DFT results

| formula | symmetry | system | functional | remark | result |
|---|---|---|---|---|---|
| NbFeIr2 | P4/mmm | neutral Fe-on-Nb antisite, 32-atom cell, from the pure elements | PBEsol | - | defect formation enthalpy ΔH$_{f}$ 1.99 eV |
| ordered Cs$_{0.25}$Rb$_{0.75}$AuO | Imm2, No. 44 | - | r2SCAN | - | B$_{0}$ 29 GPa |
| Ge$_{2}$Sb$_{2}$SeTe$_{4}$(010) surface | Cm, No. 8 | 8.9 Å thick film | HSEsol | doubtful: it includes the strain energy of another functional's geometry | surface energy σ 0.22 J/m^2 |
| Na$_{2}$ZnGeO$_{4}$ | Pc, No. 7 | N replacing O (site 1 of 4), 1 of 16 replaced | r2SCAN-L | - | computed largest spacing between adjacent energy levels near the Fermi level 1.215 eV; computed ε(lowest unoccupied) − ε(highest occupied) 1.215 eV |
| ScGe3 | Cmcm | (001) surface, 7.6 Å film | HSE06 | - | near-Fermi-level density of states (DOS, window half-width ≈ 0.2 eV) 0.269 states/eV per atom |
| SrCaZnN2 | I4mm | - | LDA | doubtful | conduction-band effective mass 1.32 m0 |
| SiO$_{2}$ | P6$_{3}$22, No. 182 | Pt replacing Si, 1 of 12 replaced | optB88-vdW | doubtful: it includes the strain energy of another functional's geometry | energy of substitution 11.12 eV |
| Sc$_{4}$CSb$_{2}$ | I4/mmm, No. 139 | Bi replacing Sb, 1 of 10 replaced | r2SCAN | - | energy of substitution 0.58 eV |
| SrCa$_{3}$Zn | Cm, No. 8 | - | PBEsol | - | Debye temperature from elastic constants 179.3 K |
| ordered In$_{0.125}$Al$_{0.875}$P$_{0.125}$As$_{0.875}$ | Cm, No. 8 | - | DD-RSH-CAM | - | computed largest spacing between adjacent energy levels near the Fermi level 2.146 eV; computed ε(lowest unoccupied) − ε(highest occupied) 2.146 eV |
| NbNiGe | Pnma | (100) surface, 6.2 Å film | HSE06 | doubtful: it includes the strain energy of another functional's geometry | surface energy σ 2.90 J/m^2 |
| InAl2As2Sb | I-4m2 | (100) surface, 8.5 Å film | SevenNet-l3i5 (machine-learned potential) | - | surface energy σ 0.51 J/m^2 |